Computed values

According to RPBE//rev-vdW-DF2, the reaction Rh(acac)2* + H* → Rh(acac)* + Hacac* on Si-terminated MnP-type RhSi(011) (axes b < a < c) (Hacac: acetylacetone (enol), acac: acetylacetonate) (remark: this method puts whole depositions too far uphill) has a reaction energy with each species adsorbed separately of -0.12 eV.
At the RPBE//rev-vdW-DF2 level, the loss of one Cl atom from adsorbed Al(CH$_3$)$_3$Cl to the Al/Ir-terminated IrAl(110) surface, leaving Al(CH$_3$)$_3$* and Cl* (remark: this method puts whole depositions too far uphill; a bond is so stretched that an adsorbate may be little more than its pieces) shows a reaction energy with each species adsorbed separately of -0.57 eV.
According to r2SCAN+rVV10//rev-vdW-DF2, cyclo[C(CH$_2$CH$_3$)CH(O)CHCHCHCH]* + O* → cyclo[C(CH$_2$CH$_2$)CH(O)CHCHCHCH]* + OH* on Ru(10$\bar{1}$1) (remark: not checked against measurements) has a reaction energy with each species adsorbed separately of 0.12 eV.
At the r2SCAN+rVV10 level, the reaction Hf(NMe2)4 → Hf(NMe2)3* + NMe2* (Hf(NMe2)4 = tetrakis(dimethylamido)hafnium) at a full inhibitor layer of 1,3-diisopropylimidazol-2-ylidene (bound by IiPr → C9H15N2* + ½ H2; 1.3 per nm²) on clean W(110) (1.48 nm² cell) (remark: not checked against measurements) shows an adsorbed-product state energy with respect to the isolated reactants of -1.14 eV.
At the r2SCAN+rVV10//rev-vdW-DF2 level, the reaction Rh(Cp)* + O* → Rh(cyclo[CCHCHCHCH])* + OH* on Rh(211) (remark: this method puts whole depositions too far uphill; the slab's lower magnetic state isn't used) shows a reaction energy with each species adsorbed separately of -0.03 eV.
According to rev-vdW-DF2//r2SCAN+rVV10, the etch step *PtF4 + *F → PtF5(g) (the Pt is an adatom, and takes F from the terrace) on Pt(111) bearing 8.4 terrace F per nm² (1.07 nm² cell) (remark: not checked against measurements; its electronic state is in doubt; the open-shell product is less sure) has a reaction energy to the separated products of 2.77 eV and an E$_{des}$ of the gaseous product of 2.58 eV.
According to RPBE//r2SCAN+rVV10, the reaction H* + H* → H2(g) (recombinative desorption; both atoms leave one Si atom) with both atoms from the first of two neighbouring top atoms that aren't dimerised (SiH-H and GeH-H) on H/Si(001)-(2×1) (2.36 nm² cell) (remark: not checked against measurements) has a reaction energy to the separated products of 1.20 eV and a surface reaction energy excluding product desorption of 1.67 eV.
At the rev-vdW-DF2//r2SCAN+rVV10 level, the etch step *NbOCl + *Cl → NbOCl2(g) (the Nb is an adatom, and takes Cl from the terrace) on Nb(110) bearing 3.3 terrace Cl per nm² (1.23 nm² cell) (remark: not checked against measurements) shows a reaction energy excluding product desorption of 0.49 eV and a reaction energy to the adsorbed product in its lowest form found of 0.34 eV.
According to r2SCAN+rVV10, the reaction Si-O + NH3 → Si-NH2 + H-O of one molecule with one Si-O bond in Si$_2$N$_2$O glass (at one 1.61 Å bond picked as typical, with the attacked Si bonded to 3 O and 1 N, and the leaving O to 2 Si at an angle of 122° to the bond) (remark: this method missed its lab check on reaction energies; a learned potential made the glass; other bonds change too; the attacked bond doesn't fully break) has a net reaction energy E$_{rxn}$ (reference: molecule in vacuum and empty glass matrix, negative values favorable) of 1.91 eV.
According to rev-vdW-DF2//r2SCAN+rVV10, the reaction Ru(tmm)(CO)3 → Ru(tmm)(CO)2* + CO* (with further changes of bonds; Ru(tmm)(CO)3 = tricarbonyl(trimethylenemethane)ruthenium) on bare NiSi(010), in the setting Pnma, whose b is the shortest axis (1.13 nm² cell) (remark: not checked against measurements; other bonds change too; the slab has a lower form) has an adsorbed-product state energy with respect to the isolated reactants of -1.78 eV.
At the RPBE//rev-vdW-DF2 level, the loss of one Cl atom from adsorbed SiCl$_3$ to the Ni(111) surface, leaving SiCl$_2$* and Cl* (remark: not checked against measurements) shows a reaction energy with each species adsorbed separately of -0.61 eV.
At the RPBE//rev-vdW-DF2 level, Nb(CH$_3$)$_2$Cl$_2$* → Nb(CH$_3$)$_2$Cl* + Cl* on the Si-terminated NbSi$_2$(10$\bar{1}$2) surface (remark: this method puts whole depositions too far uphill; the surface itself rearranges) shows a reaction energy with each species adsorbed separately of -0.68 eV.